Simulation summary

* triclinic C10H6AgNO2 in P-1: r²SCAN+rVV10 electron effective mass me* at 19° to [11−1] 2.4 m0, electron effective mass me* at 17° to [1−11] 5.1 m0, electron effective mass me* at 19° to [111] 7.5 m0
* monoclinic Ag2 Mo1 O4 in Cm: r2SCAN hole effective mass at 21° from [101] 1.8 m0, b-axis hole effective mass 6.1 m0, effective mass of holes in the [10−1] direction 9.7 m0
* TbFeO3 in Pnma: r²SCAN+U C11 320 GPa, C12 147 GPa, C13 149 GPa, C22 289 GPa, C23 130 GPa, C33 308 GPa
* triclinic Fe1 La1 O4 in P-1: r²SCAN+U AFM ordering temperature (TN) 15 K, mean-field critical temperature 26 K, paramagnetic Curie–Weiss temperature 20 K, magnon bandwidth 10 meV, maximum magnon propagation speed 0.71 km/s, slowest spin-wave velocity vsw 0.34 km/s
* SmRu4Sn6 in I-42m: r2SCAN interband imaginary permittivity ε″ at 3 eV 18, interband imaginary permittivity ε″ at 5 eV 11
* rhombohedral Ag1 Ca3 Pt8 in R3m: r2SCAN bulk elastic modulus 155 GPa
* CaNiIn5 in P4/mmm: r2SCAN mean Ca Bader volume 13.9 Å3, mean Ni Bader volume 16.5 Å3, mean In Bader volume 25.7 Å3
* monoclinic N6 Ta1 Ti2 Zr3 in C2/m: r2SCAN formation energy per atom -1.77 eV per atom